First-principles data

We ran hybrid DFT (HSE06) on the MoTa2Si2(100) surface in P4/mbm, tetragonal (9.8 Å film) (remark: doubtful: it includes the strain energy of another functional's geometry) and found that its surface energy is 2.60 J/m².
We ran hybrid DFT (HSE06) on the (110) surface of K5HBr4 in I4/mmm (13.0 Å film) and found that its electron affinity is 1.00 eV.
We ran DFT (PBEsol) on the Al2MnMo3C2(11-20) surface in P3m1, trigonal (5.9 Å film) and found that its net moment is 0.28 μB per atom.
We ran DFT (PBEsol) on AlCsTe2 in I4/mcm, tetragonal and found that its energy of formation is -0.78 eV per atom.
We ran rev-vdW-DF2 on Ti2SeS5 in Pm (remark: doubtful: the gap is so narrow that the bands may be inverted) and found that its mean electron mass is 0.77 electron masses.
When the Zn2Ca3Si4(010) surface in C2/m, monoclinic (6.1 Å film) is calculated with hybrid DFT (HSE06) (remark: doubtful: the k-mesh, or the interpolation on it, may be too coarse), the work function is 3.74 eV.
When selenium at the antimony position in Al4As3Sb in I-42m, tetragonal (1 in 4) is calculated with hybrid DFT (HSE06), the substitution energy is -0.05 eV.
We ran DFT (PBEsol) on Co3Si in Cmcm, orthorhombic and found that its lattice constant a is 6.192 Å, its lattice constant b is 7.332 Å, its lattice constant c is 3.641 Å, its density is 8.232 g/cm³, its mean distance to the nearest neighbour is 2.312 Å and its shortest distance between two atoms is 2.297 Å.